Computed values

SrMgS2O8 in P-3m1 / DFT-HSE06 (remark: without LO-TO splitting) / highest zone-center phonon frequency 1234 cm⁻¹
Hf2SnSSe5 in Cm, +3% uniaxial strain along [010] / r2SCAN+D3(BJ) (remark: without LO-TO splitting) / highest zone-center phonon frequency 287 cm⁻¹